When a surface W atom (bonded to 10 W, and to 2 C of the adsorbate; 0.2 Å above the adsorbate-free surface's top heavy atom; one of 2 alike) beside intact adsorbed tricarbonyl(2,3-dimethylbutadiene)ruthenium on bare W(110) (coverage 0.88 per nm²) is calculated with r2SCAN on r2SCAN+rVV10 geometries (remark: at best metastable, as a reacted form is lower), the Bader charge of W (ground state) is 0.51 e and the Bader charge of W (with the core hole, counting its charge) is -0.06 e. We ran r²SCAN on the hydrogen interstitial adjacent to nitrogen on the sulfur site (H_{i}–N_{S}) in 2H-tungsten(IV) sulfide (2H phase, at the experimental lattice parameters, q = 0) and found that its Bader charge of W (mean over 3 atoms 2.4 Å from the defect's centre) is 1.49 e, its Bader charge of S (mean over 6 atoms 3.1 Å from the defect's centre) is -0.70 e, its Bader charge of S (one atom 3.2 Å from the defect's centre) is -0.67 e, its Bader charge of S (mean over 3 atoms 3.5 Å from the defect's centre) is -0.70 e and its Bader charge of W (one atom 4.0 Å from the defect's centre) is 1.37 e.